Computed values

Bi$_{4}$C$_{6}$Cs$_{2}$Ta$_{2}$Zr$_{7}$ (space group #148); r²SCAN; density: 7.72 g/cm³; energy above competing phases: 54 meV/atom; cohesive energy: 6.09 eV/atom; states at Fermi level: 0.33 per eV per atom
LaMgAlSiN4 (space group I-4); r²SCAN; shear modulus: 76 GPa; Young's modulus: 196 GPa